{"compound": "(001) Al12Si surface", "space_group": "#204", "system": "7.6 Å thick", "method": "r2SCAN", "work function [eV]": 4.13}
{"compound": "Ti2Ni", "space_group": "I4/mcm", "system": "(100) surface, 11.9 Å film", "method": "PBEsol", "work function [eV]": 3.46}
{"compound": "PtGaSi", "system": "(101) film, ≈10-Å-thick layer with the outermost Ga substituted by Sn, indices in the ordered crystal's lattice basis", "method": "PBEsol", "work function [eV]": 4.45}
{"compound": "(10-11) V4Cr surface", "space_group": "#166", "system": "10.3 Å thick", "method": "r2SCAN", "work function [eV]": 3.69}
{"compound": "YNi2In", "space_group": "R-3m", "system": "(11-20) surface, 8.8 Å film", "method": "r2SCAN", "work function [eV]": 4.06}
{"compound": "(100) ScTaGa surface", "space_group": "#129", "system": "9.7 Å thick", "method": "HSE06", "work function [eV]": 3.62}
{"compound": "(010) TiNb2Mo6 surface", "space_group": "#2", "system": "13.3 Å thick", "method": "r2SCAN", "work function [eV]": 4.48}
{"compound": "TiRuIrAl", "system": "(110) film, around 11 angstroms thick, outermost aluminum swapped out for indium", "method": "SG4", "work function [eV]": 4.32}